## CdO4Sc2 in Fd-3m, #227
PBEsol results
formation energy per atom: -2.91 eV per atom

## AgIrTi2 in P4/mmm, #123
PBEsol results
formation energy per atom: -0.36 eV per atom